Within optB88-vdW, the (100) surface of monoclinic TaNi5 (#12) (3.8 Å film) (remark: doubtful: it includes the strain energy of another functional's geometry) is found to have a surface energy of 2.84 J/m².